Calculated properties

crystal  theory  remark  activation barrier relative to the adsorbed reactant [eV]
the reaction CCC* → C2* + C* on Mo(321)  r2SCAN+rVV10//rev-vdW-DF2  the same calculation in rev-vdW-DF2 missed its lab check  0.46
the reaction cyclo[CCCHCH(O)CHCH]* → CCHCH(O)CHCHC* on Ru(10-15)  rev-vdW-DF2  this method missed its lab check  0.86